When LuBi3O6 in P1, triclinic is calculated with r²SCAN, the E_form is -1.86 eV atom⁻¹.
When CsVWO6 in Cc is calculated with r²SCAN, the electronic part of the relative permittivity at the r²SCAN level is 4.99.
We ran r2SCANh on WMo2O6 in P-31m and found that its magnetization M is 0.00 μB/atom.
We ran r2SCAN+U on Ba8Sr2Mg2Al2OsTa2W3O30 in Immm and found that its E_form is -3.02 eV atom⁻¹.
We ran r²SCAN on Fe4CoNi in P-3m1, trigonal and found that its computed bandgap energy is 0.00 eV.
We ran rev-vdW-DF2 on Ge3As2Te6 in R3m, rhombohedral and found that its average volume per atom is 27.8 Å³/atom.
When a (20-1)-oriented Mg2AlF7 surface in C2/m, monoclinic is calculated with r²SCAN, the surface energy is 0.33 J/m².
When BiTiSbO6 in P312, trigonal is calculated with HSE, the computed bandgap energy is 3.09 eV.
When cubic antiperovskite Ba3SnO is calculated with r2SCAN+rVV10, the computed bandgap energy is 0.00 eV.
We ran r²SCAN on Sc2PdGa8 in P4/mmm, tetragonal and found that its magnetization M is 0.00 μB/atom.
When Cs2GeICl3 in Pnma, orthorhombic is calculated with r²SCAN, the density is 3.47 g/cm^3, the decomposition energy (negative if stable) is 8 meV/atom and the E_coh per atom is 3.09 eV atom⁻¹.
We ran r²SCAN on a (20-23)-oriented ZnMoN2 surface in P63mc, hexagonal (remark: may be polar) and found that its surface energy is 2.15 J/m².